| Formula | Space group | Functional | Average volume per atom [A^3/atom] |
|---|---|---|---|
| Zr₂WB₆ | P6/mmm, #191 | DFT (r2SCAN) | 10 |
| Pd6ZnAl | P4/mmm | DFT (r2SCAN) | 15 |
| Cs₃Ag₃As₂ | R3̄m, #166 | r²SCAN+rVV10 | 32 |
| V₄CoAuC₂ | P6̄m2, #187 | DFT (r2SCAN) | 12 |
| LaAcNb2O8 | I-4 | DFT (r2SCAN) | 15 |
| (H3O)2HfF6 | P-3m1 | r²SCAN+rVV10 | 12 |
| Mg₂Pd₅Ag | I4/mmm, #139 | DFT (r2SCAN) | 16 |
| Fr₂KLaI₆ | Fm3̄m, #225 | r²SCAN+rVV10 | 52 |
| Ba₃Pd₈In | R3m, #160 | DFT (r2SCAN) | 21 |
| Ba₂SrGe₆ | Immm, #71 | DFT (r2SCAN) | 31 |
| SrGa₂UCl₈ | P2/m, #10 | r²SCAN+rVV10 | 31 |
| C18H13N5 | P-1 | r²SCAN+rVV10 | 10 |
| CuMg14AlO16 | P4/mmm | DFT (r2SCAN) | 9 |
| YSc₂ZnC | P4/mmm, #123 | DFT (r2SCAN) | 20 |
| BaSr₂UO₆ | Pc, #7 | DFT (r2SCAN) | 17 |
| CsGeP | P63mc | r²SCAN+rVV10 | 28 |